First-principles data

organosilicate glass (SiCOH) with one methyl group to each Si (modelled as Si22C22O33H66), one He atom, at one cell's bottleneck, in a ring of 14 Si and 14 O atoms, centred 1.59 Å from the nearest atom of the undisturbed glass, closest contact He to H 2.17 Å
functional: r2SCAN on r2SCAN+rVV10 geometries
remark: not checked against measurements; the glass is a bond-switching model
permeation barrier (highest point on the lowest-barrier path through the glass, relative to the free gas): 0.27 eV
diffusion activation energy E_D (maximum along the most favourable pathway through the glass, measured from the most stable site): 0.26 eV

reaction Ti(C6H6)* → Ti(cyclo[CCHCHCHCHCH])* + H* on Si-terminated TiSi(210) (axes b < c < a)
functional: RPBE//rev-vdW-DF2
remark: this method puts whole depositions too far uphill
energy change of the surface reaction, each species adsorbed on its own: 0.33 eV

SnFCl⁺ → Cl⁺ + SnF in the gas phase
functional: ωB97M-V//ωB97X-D3(BJ)
remark: not checked against measurements
fragmentation energy at 0 K: 6.60 eV

bare Cu(111) surface, reaction Hf(OtBu)4 → C16H35HfO4* + H* (by C-H scission; Hf(OtBu)4 = tetrakis(tert-butoxo)hafnium), 1.48 nm² cell, gas at 10 Pa
functional: transition-state theory on rev-vdW-DF2//r2SCAN+rVV10
remark: this method missed its lab check on sticking probabilities
Arrhenius activation energy at 250 °C, relative to the adsorbed state: 1.18 eV
common logarithm of the forward reaction rate coefficient (per second, from the adsorbed state) at 250 °C: 1.3
log10(k_rev/s⁻¹) at 250 °C: 7.9
log10 of the reaction probability at 250 °C: -12.4

aqueous-phase conversion of H3PO4 and W(O)2(OH)(OW(O)2(OH)) to W(O)2(OH)(OP(O)(OH)2) and W(O)2(OH)2, undissociated molecules at 1 mol/L in pure water, no explicit solvent
functional: PBE0-D3(BJ)/SMD//B3LYP-D4
remark: checked against only a few measurements
ΔG of reaction (25 °C): 14.7 kJ mol⁻¹

ZrSiO4 in I41/amd, As on O's site
functional: DD-RSH-CAM
remark: this method missed its lab check
trap level E_t − E_v (3+/+): 3.83 eV
trap depth E_c − E_t (3+/+): 4.15 eV
trap level E_t − E_v (+/0): 4.29 eV
trap depth E_c − E_t (+/0): 3.69 eV
trap level E_t − E_v (0/−): 5.21 eV
trap depth E_c − E_t (0/−): 2.77 eV

orthorhombic Hf0.5Zr0.5O2(100) on amorphous SiO2, O atom (bonded to 2 Si at 1.62 Å with an angle of 122°; 6.2 Å into the amorphous SiO2 from the interface) in a stack
functional: PBEsol ΔSCF on HSE06 geometries
remark: atoms' shifts narrowly missed their lab check; one small model of the interface; the alloy is an ordered stand-in; includes this model's interface dipole
shift in oxygen 1s binding energy from the average for atoms inside the orthorhombic-phase Hf0.5Zr0.5O2: 1.74 eV
initial-state part of the O 1s shift (relative to the mean line inside the orthorhombic Hf0.5Zr0.5O2): -0.07 eV
final-state (screening) part of the O 1s shift (relative to the mean line inside the orthorhombic Hf0.5Zr0.5O2): 1.81 eV

ZrO2 (Pca2₁) doped with Si at 6.25% of the cation sublattice, (001) film at -2% biaxial strain, one quasi-random Zr30Si2O64 cell, single domain, axis 1 the long one and 3 along the polarization as counted from fluorite
functional: r2SCAN+rVV10
remark: functionals disagree widely
clamped-ion piezoelectric stress constant e33: 0.60 C/m2
internal-strain contribution to the piezoelectric constant e33: -1.76 C/m2